{"formula": "amorphous In-Ga-O with In:Ga = 2:1", "case": "In atom (bonded to 5 O; 2.83 Å from the defect) at interstitial H (charge -1; as a hydroxyl; nearest metals In at 2.6 Å, In at 2.6 Å, In at 2.8 Å, In at 2.9 Å and In at 3.3 Å)", "xc": "r2SCAN meta-GGA", "remark": "not checked against measurements; a learned potential made the glass; metals trap two of the electrons, and in HSE06 such forms are almost never as stable as charge +1; without the cell's charged background, about 0.2 eV higher per unit of positive charge; with the core hole its sign may differ", "initial-state In 1s binding-energy shift (relative to its element's mean in the defect-free film) [eV]": 0.23, "initial-state In 1s binding-energy shift (relative to the same atom without the defect) [eV]": 0.40}